Computed values

crystal; symmetry; case; method; result
C49 TiSi2(001); Cmcm; 3.6 Å thick film; BLYP; density of states within about 0.2 eV of the Fermi level 0.763 states/eV per atom
Fe2P-type Pt2Ge(10-10); -; 17.6 Å thick film; DFT (PBE); density of states within about 0.2 eV of the Fermi level 0.269 states/eV per atom
PbSn intermetallic; Pmma; -; DFT (PBEsol); "density of states within about 0.2 eV of the Fermi level 0.179 states/eV per atom; mean Fermi velocity 6.158 10⁵ m/s"
ordered HfTe1.5S1.5; Pm; two-dimensional crystal, 1L; PBE+D3(BJ); density of states within about 0.2 eV of the Fermi level 0.194 states/eV per atom